Simulation summary

CdTe/Mg₀.₁₂₅Cd₀.₈₇₅Te heterojunction on CdTe(110) | HSE06 with spin–orbit coupling | conduction band offset (Mg0.125Cd0.875Te relative to CdTe) 0.104 eV | valence band offset (CdTe relative to Mg0.125Cd0.875Te) 0.0768 eV | calculated band gap of CdTe 1.27 eV | calculated band gap of Mg0.125Cd0.875Te 1.45 eV
Zr₃P [Cmcm, orthorhombic], (131) face | r2SCAN | workfunction 3.4 eV
TlSrInO₄ [P2₁/m, monoclinic] | HSE06 | calculated E_gap 2.1 eV
cubic ZrC(100)/monoclinic Pt₅Se₄(001) stack | r2SCAN+rVV10 | interface separation energy 1.50 J/m2 | shortest film–substrate distance 2.11 angstrom | ΔΦ (ZrC relative to Pt₅Se₄) -1.19 eV
Pmmn Cu3Sn(100) on P63/mmc Ti3AlC2(0001) | r2SCAN+rVV10 | interface separation energy 3.64 J/m2 | shortest film–substrate distance 2.58 angstrom | ΔΦ (Cu₃Sn relative to Ti₃AlC₂) -0.108 eV
Cmmm BiTi8O7(010) on P63mc PbI2(0001) [4H polytype] | r2SCAN+rVV10 with HSE06 band edges (remark: this method failed a lab check: a barrier's change between two metals on one substrate) | n-type Schottky barrier -0.609 eV | p-type Schottky barrier 2.81 eV
rhombohedral GaF₃(0001)/trigonal AlPO₄(0001) stack | r2SCAN+rVV10 with HSE06 band edges | valence band offset (GaF₃ relative to AlPO₄) -2.91 eV | conduction band offset (GaF₃ relative to AlPO₄) -2.99 eV
cubic Ag(111)/cubic AlSb(111)B stack, coincidence cell 2 | r2SCAN+rVV10 | shortest film–substrate distance 2.58 angstrom | interfacial dipole 0.476 eV
cubic CdF₂(111)/cubic MgSe₂(110) stack, coincidence cell 2 | r2SCAN+rVV10 with HSE06 band edges | valence band offset (CdF₂ relative to MgSe₂) -4.36 eV | conduction band offset (CdF₂ relative to MgSe₂) -1.80 eV
Ba₃ReN₄Br [Pnma, orthorhombic] | r2SCAN+rVV10 | energy released on reaction with solid magnesium 0.52 eV per Mg atom | weight gain in the first step of magnesium uptake 3.3 %
In0.0625Ga0.9375As0.6875P0.3125/AlP on GaAs(001) | HSE06 with spin–orbit coupling | conduction band offset (AlP relative to In₀.₀₆₂₅Ga₀.₉₃₇₅As₀.₆₈₇₅P₀.₃₁₂₅) -0.399 eV | valence band offset (In₀.₀₆₂₅Ga₀.₉₃₇₅As₀.₆₈₇₅P₀.₃₁₂₅ relative to AlP) 0.811 eV | calculated band gap of In₀.₀₆₂₅Ga₀.₉₃₇₅As₀.₆₈₇₅P₀.₃₁₂₅ 1.47 eV | calculated band gap of AlP 1.89 eV
R-3m PtCoO2(0001) on P21/m V2O5(001) | r2SCAN+rVV10 (remark: this method failed a lab check: work of separation) | interface separation energy 1.44 J/m2
cubic LaZn(110)/cubic BAs(110) stack | r2SCAN+rVV10 (remark: this method failed a lab check: work of separation) | interface separation energy 2.05 J/m2
cubic Ti₂C(100)/cubic MgO(100) stack, coincidence cell 2 | r2SCAN+rVV10 | shortest film–substrate distance 2.09 angstrom | interfacial dipole 1.49 eV
film of Pt₃Hf on amorphous Al₂O₃ | r2SCAN with HSE06 band edges (remark: a learned potential made the glass; doubtful) | p-type Schottky barrier 3.48 eV
cubic LaNi₂(100)/cubic Ar(100) stack | r2SCAN+rVV10 | shortest film–substrate distance 3.49 angstrom | interfacial dipole 0.602 eV
trigonal MgBr₂(0001)/orthorhombic Sr₂PdO₃(101) stack | r2SCAN+rVV10 with HSE06 band edges | valence band offset (MgBr₂ relative to Sr₂PdO₃) -4.57 eV | conduction band offset (MgBr₂ relative to Sr₂PdO₃) -1.14 eV
cubic Cu(110)/cubic CsCl(110) stack | r2SCAN+rVV10 | shortest film–substrate distance 2.62 angstrom | interfacial dipole 2.26 eV
hexagonal Ti(0001)/rhombohedral Sb₂Te₃(0001) stack | r2SCAN+rVV10 | shortest film–substrate distance 2.58 angstrom | interfacial dipole 0.352 eV
P6/mmm YCu5(0001) on I41/amd YPO4(110) | r2SCAN+rVV10 (remark: this method failed a lab check: work of separation) | interface separation energy 1.22 J/m2
hexagonal BN(0001)/orthorhombic Bi₂TeO₆(111) stack | r2SCAN+rVV10 | interface separation energy 0.322 J/m2 | shortest film–substrate distance 1.63 angstrom | interfacial dipole 0.667 eV
InP(110) with a Tl overlayer | r2SCAN | interface energy 0.592 J/m2
Pnma LaYO3(100) on I4/mmm Ba2ZrO4(001) | r2SCAN+rVV10 with HSE06 band edges | valence band offset (LaYO₃ relative to Ba₂ZrO₄) -0.166 eV | conduction band offset (LaYO₃ relative to Ba₂ZrO₄) 1.58 eV
Fm-3m MgO(100) on P-3m1 MgBe2N2(0001), fit 2 | r2SCAN+rVV10 | interface separation energy 0.584 J/m2 | shortest film–substrate distance 1.79 angstrom | interfacial dipole -1.41 eV
orthorhombic Y₃GaO₆(110)/monoclinic AlNbO₄(201̄) stack | r2SCAN+rVV10 with HSE06 band edges | valence band offset (Y₃GaO₆ relative to AlNbO₄) 0.376 eV | conduction band offset (Y₃GaO₆ relative to AlNbO₄) 0.694 eV
CsK₂LuNb₂O₈ [P3̄, trigonal] | r2SCAN | bulk modulus B0 47 GPa
orthorhombic CaSnO₃, partner: Ag(111), face: (0 0 1) | r2SCAN | work of adhesion at the interface with Ag(111) calculated with the r2SCAN functional 0.80 J/m2 | ratio of work of adhesion to work of cohesion for the interface with Ag(111) (DFT-r2SCAN) 0.44
P-3m1 CaO2H2(0001) on I41/a SrAu2O4(100) | r2SCAN+rVV10 with HSE06 band edges | valence band offset (CaO₂H₂ relative to SrAu₂O₄) -0.785 eV | conduction band offset (CaO₂H₂ relative to SrAu₂O₄) 2.23 eV
Fm-3m Mg2Ge(111) on Fd-3m C(111) | r2SCAN+rVV10 with HSE06 band edges | conduction band offset (Mg₂Ge relative to C) -3.81 eV
tetragonal V₈N(110)/cubic Ge(110) stack, coincidence cell 2 | r2SCAN+rVV10 | shortest film–substrate distance 2.37 angstrom | interfacial dipole -0.653 eV
CoHf on amorphous HfSiO4 | r2SCAN with HSE06 band edges (remark: a learned potential made the glass; doubtful) | p-type Schottky barrier 4.93 eV
tetragonal IrO₂(110)/tetragonal NbP(101) stack | r2SCAN+rVV10 | interface separation energy 3.09 J/m2 | shortest film–substrate distance 1.64 angstrom | ΔΦ (IrO₂ relative to NbP) 1.51 eV